With MS1, we obtain for NbCo₂Fe [P4/mmm, #123] (remark: not the ground state; doubtful: it includes the strain energy of another functional's geometry) a formation energy of -0.20 eV per atom.

Calculations on W₅Rh [P4/mmm, #123] with PBEsol+SOC yield an electronic DOS in a window of about ±0.2 eV centered on the Fermi energy of 1.051 states/eV per atom.

Calculations on CoWSb2 [P63/mmc] with SOGGA11 yield a minimum optical phonon frequency ω_min at the Γ point (imaginary modes negative) of 78.32 cm^-1.

Calculations on Zr₃Bi₂As [Cmcm, #63] (at the lattice parameters of Zr₃Bi₂Sb) with DFT (r2SCAN) yield an electronic DOS in a window of about ±0.4 eV centered on the Fermi energy of 0.556 states/eV per atom, a G_Hill of 50.82 GPa, a Young's modulus E in the Hill approximation of 124.8 GPa, a polycrystalline Poisson's ratio ν (Hill average) of 0.228, a vL (polycrystal) of 4.105 km s⁻¹ and a speed of sound (shear waves, polycrystal) of 2.437 km s⁻¹.

Calculations on C₁₂H₁₆Cl₂AgN₄O₈ [P1̄, #2] with rVV10 (remark: without LO-TO splitting) yield a top zone-centre optical mode of 3373 cm^-1.

With rVV10, we obtain for C₁₇H₁₀FN₃O₂ [P1̄, #2] a calculated minimum direct energy gap of 2.166 eV.

Calculations on CsPbCO₃H [P6̄m2, #187] (under 3 GPa) with DFT (LDA) yield an electron band mass of 0.09 m0.

Calculations on NaLi₂AcBi₂ [P3̄m1, #164] with DFT (PBEsol) yield a volume of 26.5 Å³ per atom.

With PBEsol+SOC, we obtain for Mo₂Ta₂S₃Te₅ [P3m1, #156] a total magnetic moment per atom of 0.04 Bohr magnetons per atom.

Calculations on PbZn₂STe₂ [Imm2, #44] with DFT (r2SCAN) yield a ρ of 5.675 g/cc, a mean nearest-neighbor separation of 2.598 Å, a lattice constant a of 4.216 Å, a cell parameter along the b axis of 4.455 Å, a unit-cell edge length c of 19.48 Å and an average nearest-neighbor distance at the 4-coordinate Zn site of 2.592 Å.

Calculations on La₂CdPtO₆ [R3̄, #148] (uniaxial [11̄00] strain of +1.2%) with evGW@r2SCAN yield a calculated band-gap energy of 4.09 eV.

Calculations on ScAlO3 [R-3c] with DFT (PBEsol) yield a minimum optical phonon frequency ω_min at the Γ point (imaginary modes negative) of -202.7 cm^-1, an average high-frequency dielectric constant of 4.617, a n∞ (orientational average) of 2.149 and a refractive index difference ne − no of -0.087.

Calculations on YAu₂Sn₂ [P4/nmm, #129] with HSEsol yield a volume of 22.7 Å³ per atom.

With DFT (r2SCAN), we obtain for NiAl2B2 [P4/mbm] an electronic DOS in a window of about ±0.2 eV centered on the Fermi energy of 0.279 states/eV per atom, a G_Hill of 116.6 GPa, a Young's modulus E in the Hill approximation of 291.4 GPa, a C11 of 413.9 GPa, a C12 of 77.46 GPa and a C13 of 103.9 GPa.

With PET-OMat-S (machine-learned potential), we obtain for Zr2W3TiC6 [P4mm] (+2% biaxial strain in the (100) plane) a volume of 11.5 Å³ per atom.

Calculations on C2H4O2SSe [Pc] (at 1.5 GPa) with HSE06+D3(BJ) (remark: without LO-TO splitting) yield a top zone-centre optical mode of 3238 cm^-1.

Calculations on Ba₆CdBiSb [P6̄, #174] with DFT (PBEsol) yield a calculated band-gap energy of 0.00 eV.

Calculations on CaB₄O₇ (calcium tetraborate) [Cmcm, #63] (ε_biax = +3.6% in the (001) plane) with mBJ (remark: doubtful) yield an electron band mass of 3.70 m0.

With hybrid DFT (HSE06), we obtain for MgCd₄S₄Te [R3m, #160] a lattice constant a of 4.226 Å, a unit-cell edge length c of 51.73 Å, a ρ of 4.543 g/cc, a mean nearest-neighbor separation of 2.549 Å, a shortest Cd nearest-neighbour distance of 2.531 Å and a longest Cd–X distance (X = first-shell neighbor) of 2.832 Å.

Calculations on MnAu₂Ga [Pmmm, #47] with MACE-MPA-0 (machine-learned potential) (remark: doubtful: it relaxed to a cell whose proportions differ from the given one's by over 8%) yield a formation energy of -0.09 eV per atom.

With DFT (LDA), we obtain for Ca₂Cu₃As [R3̄m, #166] an electronic DOS in a window of about ±0.2 eV centered on the Fermi energy of 0.559 states/eV per atom.

With evGW0@r2SCAN, we obtain for BaSrLaNbO₆ [Cm, #8] a calculated minimum direct energy gap of 5.214 eV and a median optical transition energy of 9.832 eV.

Calculations on Cr₄Co₂CAs [P3̄m1, #164] with hybrid DFT (HSE06) yield a calculated band-gap energy of 0.00 eV.

With HISS, we obtain for C₁₈H₁₂N₄ [P1̄, #2] (under 1.5 GPa) a calculated band-gap energy of 2.42 eV.